Calculated properties

reaction Al(CH3CH(CH2)CH3)(MeCp)* → Al(CH3CH(CH2)CH3)* + (MeCp)* on Al-terminated D023-ZrAl3(110); RPBE//rev-vdW-DF2 (remark: no saddle, as the path falls straight to the products; the top lies below the separated reactants or products); energy of the proposed path's top above the adsorbed reactant -0.13 eV